DFT results

Q: What does PBEsol0 give for Rb2K2Mg4BiSb3 [I4mm] (remark: doubtful: it includes the strain energy of another functional's geometry)?
A: The enthalpy of mixing ΔH_mix from the P4mm end members RbKMg2Bi2 and RbKMg2Sb2 is 0.517 meV per atom.

Task: estimate the PBEsol+D3(BJ) result for RbKMg2BiSb [Imm2] (remark: doubtful: it includes the strain energy of another functional's geometry).
Answer: enthalpy of mixing ΔH_mix from the P4mm end members RbKMg2Bi2 and RbKMg2Sb2 1.262 meV per atom